DFT results

We ran rev-vdW-DF2 on an ordered monolayer of the thiol C4H10S (R-SH → RS* + H*, R = butyl, H* on a surface anion) on bare rutile TiO2(110) (5.23 molecules per square nanometre, with 2 in the computational cell) (remark: this kind of calculation missed its lab check; sensitive to the slab's thickness; such tilts were far too large; not every molecule is bonded to the surface; protons moved, so the layer isn't quite the equation's product) and found that its average cant angle of the tails, measured from the surface normal is 24 degrees. We ran r²SCAN on an O atom (bonded to 1 In, 1 Ga and 1 Zn; to 1 In, 1 Ga and 2 Zn without the defect; 2.58 Å from the defect) at an O vacancy holding one H (charge -1; as H on metal; the missing O was bonded to 3 In and 1 Zn; nearest metals In at 2.1 Å, Zn at 2.3 Å, In at 2.5 Å, In at 2.8 Å and Ga at 3.0 Å) in amorphous form of InGaZnO₄ (remark: not checked against measurements; a learned potential made the glass; it may ionize in a larger cell; metals trap two of the electrons, and in HSE06 such forms are almost never as stable as charge +1; includes a lasting rearrangement of the glass; without the cell's charged background, about 0.2 eV higher per unit of positive charge; with the core hole its sign may differ) and found that its initial-state chemical shift of the O 1s binding energy from its mean in the defect-free film is -0.16 eV and its change in the atom's initial-state O 1s binding energy on introducing the defect is -0.25 eV. We ran CCSD(T)//ωB97X-D3(BJ) on gaseous HF (name: hydrogen fluoride) and found that its vertical ionisation energy (VIE) is 16.17 eV. We ran HSE06 on r²SCAN geometries on an O atom (bonded to 3 In and 1 Zn at 2.05 to 2.16 Å) in amorphous In-Ga-Zn-O (In:Ga:Zn = 3:1:2) (melt-quench model no. 3, without defects) (remark: such values missed their lab check; a learned potential made the glass) and found that its nuclear quadrupole coupling constant C_Q of ¹⁷O is 2.56 MHz. When the etch step (*N)2(*NH)Si(NH2) + HF(g) → (*N)(*NH)SiF(NH2) + *NH (HF breaking the Si-N back bond (to *N)) on NH₂/NH-terminated β-Si₃N₄(0001) (6.0 and 6.0 nm⁻², respectively) (surface unit cell of 1.50 nm²) is calculated with r²SCAN+rVV10 (remark: not checked against measurements), the pre-reaction adsorption energy, negative for a bound state is -0.80 eV. We ran PBEsol on HSE06 geometries on a Nᵢ center in gallium monoarsenide (charge 0, spin 1/2, about C2v symmetry, nucleus: Ga with 4 As at 2.43 to 2.45 Å, 5.8 Å from the atom with the most spin, mean of 4 alike) and found that its Voronoi spin population of the atom is 0.009 electrons. When Ru(cymene)(chd) adsorbed on Ru(10-15) precovered with 5.9 O per nm² (1.69 nm² cell, chd: 1,3-cyclohexadiene, cymene: p-cymene) is calculated with rev-vdW-DF2 (remark: the layer rearranges into a higher form than its reference, and a lower one may exist; an adsorbed state may be short-lived; it may split as it lands; the search may have missed a lower arrangement of the layer), the minimum Ru-Ru bond length between adsorbate and surface is 2.42 Å, the shortest C-Ru distance (adsorbate C, surface Ru) is 2.13 Å, the maximum C-C bond length within the adsorbate is 1.54 Å and the length of the longest Ru-C bond within the adsorbed species is 2.40 Å. We ran rev-vdW-DF2//r²SCAN+rVV10 on the reaction O-H* + Zr(NEtMe)4 → O-Zr(NEtMe)3* + HNEtMe (first ligand exchange) on hydroxylated monoclinic ZrO2(-111), with 4.5 bridging OH per nm² (1.33 nm² cell) (remark: r2SCAN+rVV10 missed its lab check on barriers) and found that its max(E_j − E_i) over all states i and later states j of the reaction path, including the desorbed state is 0.52 eV.